DFT (r2SCAN) run on Y2ScZr [P4mm, no. 99] finished: Fermi-level density of states = 1.30 per eV per atom
DFT (r2SCAN) run on Y3Rh4P4 [Immm, no. 71] finished: Fermi-level density of states = 0.37 per eV per atom
r2SCAN+rVV10 run on La4PdPTe2 [P2/m] finished: Fermi-level density of states = 0.69 per eV per atom
r2SCAN+U+rVV10 run on ZnNi2O3(O2) [Pmmn, no. 59] finished: Fermi-level density of states = 0.14 per eV per atom